Computed values

crystal & symmetry & theory & excess enthalpy over a mechanical mixture of F-43m CuBr and F-43m AgBr [meV atom⁻¹] \\
\hline
Cu3AgBr4 & P-43m & LDA & 8.548 \\